{"formula": "N2H4 adsorbed on a (0001) ruthenium surface already carrying 1.9 acetylacetonate groups per square nanometer", "case": "1.59 nm² cell, acac: acetylacetonate", "xc": "rev-vdW-DF2", "shortest interfacial N–Ru bond, adsorbate N to surface Ru [Å]": 2.16, "r(N–H) within the adsorbate [Å]": 1.03, "N-N bond length of the adsorbed species [Å]": 1.47}